DFT results

PET-MAD-S 1.6 (machine-learned potential) gives AgBiSe (Pnma) (remark: without LO-TO splitting) a highest optical phonon frequency at Γ of 191 1/cm. PET-OMat-S (machine-learned potential) gives CuPt3Ti4 (Pmmm) (remark: without LO-TO splitting) a highest optical phonon frequency at Γ of 281 1/cm. HSE06 predicts that As2KTa (I-42d) (+1.6% equibiaxial strain in (001)) (remark: without LO-TO splitting) has a highest optical phonon frequency at Γ of 303 1/cm. r²SCAN gives BaCd2S3 (Immm) (constrained to the BaSr2S3 lattice) (remark: without LO-TO splitting) a highest optical phonon frequency at Γ of 217 1/cm. PET-MAD-S 1.6 (machine-learned potential) predicts that MoN3Ti2Zr6 (C2/m) (uniaxial strain ∥ [010]: -3%) (remark: without LO-TO splitting) has a highest optical phonon frequency at Γ of 677 1/cm. HSE06 predicts that Ta5Mo2 (I4/mmm) (remark: without LO-TO splitting) has a highest optical phonon frequency at Γ of 238 1/cm. PBEsol gives Al2GeMgN4 (I-42m) (remark: without LO-TO splitting) a highest optical phonon frequency at Γ of 716 1/cm. HSE06 predicts that La2Al2S (R-3m) (remark: without LO-TO splitting) has a highest optical phonon frequency at Γ of 418 1/cm. LDA+U predicts that CuAlCl4 (cuprous tetrachloroaluminate) (I-4) (remark: without LO-TO splitting) has a highest optical phonon frequency at Γ of 477 1/cm. PBEsol predicts that AlCu2Sr (P63/mmc) (remark: without LO-TO splitting) has a highest optical phonon frequency at Γ of 333 1/cm. r²SCAN gives ILiO6Ti2 (R3) (remark: without LO-TO splitting) a highest optical phonon frequency at Γ of 748 1/cm. r²SCAN gives Bi2In2OS5 (P1) (biaxially strained by -2.25% in the (010) plane, cell otherwise fixed) (remark: without LO-TO splitting) a highest optical phonon frequency at Γ of 496 1/cm. r²SCAN predicts that NaH3N3C3O3Cl (R3m) (remark: without LO-TO splitting) has a highest optical phonon frequency at Γ of 3302 1/cm. r²SCAN gives Cu2GeMgTe4 (I-42m) (6 GPa) (remark: without LO-TO splitting) a highest optical phonon frequency at Γ of 301 1/cm. r²SCAN predicts that Al2GeTe (I-42d) (applied [100]–[001] shear of +2.25%) (remark: without LO-TO splitting) has a highest optical phonon frequency at Γ of 387 1/cm. LDA predicts that ordered Cd0.5Zn0.5Se0.75Te0.25 (R3m) (remark: without LO-TO splitting) has a highest optical phonon frequency at Γ of 235 1/cm.